First-principles data

Within PBEsol, Cs₂LiBiBr₆ (P4/mmm) (on the lattice of Cs2LiBiI6) is found to have a lowest optical-branch frequency at the BZ center (negative for an imaginary mode) of -157.0 1/cm.
Within r²SCAN, Pb₂YNbO₆ (Fm-3m) (on the lattice of Ba2YNbO6) is found to have a lowest optical-branch frequency at the BZ center (negative for an imaginary mode) of -182.1 1/cm.
IrPtPd₂Si₄ (Pm) was studied in PET-OMat-S (machine-learned potential), where its lowest optical-branch frequency at the BZ center (negative for an imaginary mode) equals 63.66 1/cm.
TiPt₂Se₆ (P-3m1) was studied in GFN1-xTB (tight binding), where its lowest optical-branch frequency at the BZ center (negative for an imaginary mode) equals -54.53 1/cm.
Within PET-OMat-S (machine-learned potential), Pd₆Li₆Zn₂SnGe (Fmm2) is found to have a lowest optical-branch frequency at the BZ center (negative for an imaginary mode) of 39.08 1/cm.
Within PBEsol, YAlN₂ (P-6m2) is found to have a lowest optical-branch frequency at the BZ center (negative for an imaginary mode) of -350.6 1/cm.
rock-salt lithium fluoride (+1% uniaxial strain along [001], other dimensions held) was studied in PBE, where its lowest optical-branch frequency at the BZ center (negative for an imaginary mode) equals 250.5 1/cm, its average electronic part of the relative permittivity equals 2.047, its long-wavelength refractive index n_∞ averaged over polarisation directions equals 1.431 and its birefringence (n_e − n_o) equals 0.002. Measurements on unstrained LiF (Fm-3m) find an electronic permittivity of 1.91 and a refractive index of 1.39 (at 580 nm).
Within SevenNet-0 (machine-learned potential), a sheet of SnSSe is found to have a lowest optical-branch frequency at the BZ center (negative for an imaginary mode) of 111.5 1/cm.